niobium rhodium cobalt antimonide (Nb8RhCo2Sb4) (space group I-42m), neutral missing Sb atom, 30-atom supercell, elemental reference states | LDA (remark: doubtful: it includes the strain energy of another functional's geometry) | formation energy: 2.65 eV